First-principles data

We ran r2SCAN+rVV10 on Sr3PdAs4 (Immm) and found that its wavelength (dip in reflectance) is 480 nm and its reflectance (dip in reflectance) is 32 %. When trigonal CsCoIO6 (P312) is calculated with r²SCAN, the volume is 16.4 Å³ per atom. We ran r2SCAN+U on orthorhombic LaCr2CmO6 (Pmc21) and found that its electron mass (along a) is 0.86 m_e, its electron mass (along b) is 1.4 m_e and its electron mass (along c) is 1.4 m_e. When monoclinic PbTcO4Br (C2/m) is calculated with HSE, the calculated least direct gap is 2.76 eV, the calculated band gap with spin-orbit coupling is 2.61 eV and the calculated least direct gap with spin-orbit coupling is 2.69 eV. When rhombohedral Mn3PS8 (R-3m) is calculated with r2SCAN+rVV10, the field gradient Vzz (Mn) is -1.38 ×10²¹ V/m², the field gradient's asymmetry (Mn) is 0.95, the quadrupole coupling size (Mn) is 11.0 MHz, the highest NQR line (Mn) is 2.95 MHz, the field gradient Vzz (P) is 0.166 ×10²¹ V/m² and the field gradient's asymmetry (P) is 0.00. We ran r2SCAN+U on Rb2PuF7 (C2/c) and found that its net moment is 0.30 μB per atom. When trigonal KIrIO6 (P312) is calculated with r²SCAN, the electron mass (in the ab plane) is 5.0 m_e. When cubic SrCaAuP (F-43m) is calculated with HSE, the calculated least direct gap is 0.99 eV, the calculated band gap with spin-orbit coupling is 0.71 eV and the calculated least direct gap with spin-orbit coupling is 0.71 eV. When Pr2Ni2In (P4/mbm) is calculated with r²SCAN, the plasma frequency is 3.54 eV, the rms Fermi velocity is 4.05 ×10⁵ m/s, the resistivity times mean free path is 16.9 ×10⁻¹⁶ Ω m², the lowest plasma frequency is 3.18 eV, the highest plasma frequency is 4.17 eV and the resistivity times mean free path along best axis is 13.2 ×10⁻¹⁶ Ω m². When triclinic PbMo2O5(SeO3)2 (P-1) is calculated with r2SCAN+rVV10, the electrons per atom (filled shells, Se 4p) is 2.1, the band centre from the valence band top (filled shells, Se 4p) is -5.02 eV, the electrons per atom (filled shells, O 2p) is 4.8 and the band centre from the valence band top (filled shells, O 2p) is -2.92 eV. When hexagonal Sc6RhTe2 (P-62m) is calculated with r²SCAN, the states at the Fermi level is 0.91 per eV per atom. When ScPd6As (P4/mmm) is calculated with r²SCAN, the field gradient Vzz (Sc) is 0.61 ×10²¹ V/m², the field gradient's asymmetry (Sc) is 0.00, the quadrupole coupling size (Sc) is 3.26 MHz, the highest NQR line (Sc) is 0.698 MHz, the field gradient Vzz (As) is 1.53 ×10²¹ V/m² and the field gradient's asymmetry (As) is 0.00. When triclinic Li2BaIrCl8 (P-1) is calculated with r2SCAN+rVV10, the volume is 24.0 Å³ per atom. We ran r²SCAN on LaCuAl2 (Cmcm) and found that its states at the Fermi level is 0.62 per eV per atom. When tetragonal AlZrSbO6 (P42nm) is calculated with r²SCAN, the volume is 11.1 Å³ per atom. When CaSc2Zn9 (R-3m) is calculated with r²SCAN, the states at the Fermi level per eV per atom of its element (Ca 3d) is 0.50, the states at the Fermi level per eV per atom of its element (Sc 3d) is 1.53 and the states at the Fermi level per eV per atom of its element (Zn 3d) is 0.011. When ScZn2Al (Amm2) is calculated with r²SCAN, the absorption of a small sphere in water (400 to 700 nm) is 17 μm²/μm³ and the absorption of a small sphere in water (700 to 1350 nm) is 4.7 μm²/μm³. When rhombohedral Cs4CeY3S8 (R-3m) is calculated with r2SCAN+rVV10, the energy above hull is 7 meV/atom, the cohesive energy is 4.98 eV/atom and the density is 4.22 g/cm³. When FrRbAg2Te2 (P-3m1) is calculated with r2SCAN+rVV10, the mean Bader charge (Fr) is 0.75 e, the mean Bader charge (Rb) is 0.77 e, the mean Bader charge (Ag) is 0.01 e and the mean Bader charge (Te) is -0.77 e. When monoclinic Pd5Ge (C2/m) is calculated with r²SCAN, the states at the Fermi level per eV per atom of its element (Pd 4d) is 0.49, the states at the Fermi level per eV per atom of its element (Ge 4s) is 0.14 and the states at the Fermi level per eV per atom of its element (Ge 4p) is 0.28. When monoclinic K3Pu(BO3)2 (C2/m) is calculated with r²SCAN, the net moment is 0.42 μB per atom. We ran r²SCAN on YPd6P4 (P-6m2) and found that its resistivity times mean free path along worst axis is 32.7 ×10⁻¹⁶ Ω m². When orthorhombic ZrFeGe3 (Pbcm) is calculated with r²SCAN, the mean Bader charge (Zr) is 1.51 e, the mean Bader charge (Fe) is 0.17 e and the mean Bader charge (Ge) is -0.56 e. We ran r²SCAN on CuCd2(AsO4)2 (P-1) and found that its volume is 13.6 Å³ per atom. When cubic Sc6Ni13Ga4 (Im-3m) is calculated with r²SCAN, the permittivity at 633 nm (ε1) is -7.9 and the permittivity at 633 nm (ε2) is 25. We ran r²SCAN on Sc3CoNi (Pmmn) (remark: metallic, and in good metals electrons carry most of the heat) and found that its bulk over shear modulus is 2.86, its longitudinal sound speed is 5.31 km/s, its transverse sound speed is 2.59 km/s, its mean sound speed is 2.91 km/s, its Debye temperature is 333 K and its minimum lattice thermal conductivity is 0.86 W/(m K). When C3H3NOS2 (P21/c) is calculated with r2SCAN+rVV10, the elastic constant (C46) is 4.4 GPa. We ran r2SCAN+rVV10 on monoclinic Cs2HgIBr3 (P21/m) and found that its distance to the next valence band is 0.00 eV. We ran r²SCAN on monoclinic Y2Zr4Zn3N3 (C2/c) and found that its states at the Fermi level is 0.37 per eV per atom. We ran r²SCAN on A15 Mo3Al (Pm-3n) and found that its interband ε2 (0.5 eV) is 44, its interband ε2 (0.75 eV) is 71, its interband ε2 (1 eV) is 61, its interband ε2 (1.25 eV) is 50, its interband ε2 (1.5 eV) is 36 and its interband ε2 (2 eV) is 31. We ran r²SCAN on monoclinic ScInF4 (C2/c) and found that its mean Bader basin volume (Sc) is 8.2 Å³, its mean Bader basin volume (In) is 27.9 Å³ and its mean Bader basin volume (F) is 15.2 Å³. We ran r2SCAN+rVV10 shifted to the HSE06 gap on SrAgSeBr (R-3m) and found that its refractive index at long wavelengths is 2.18, its electronic permittivity is 4.77, its refractive index at 589 nm is 2.32, its birefringence at long wavelengths is 0.030, its birefringence at 589 nm is 0.062 and its onset of direct absorption at 1 per μm is 2.51 eV.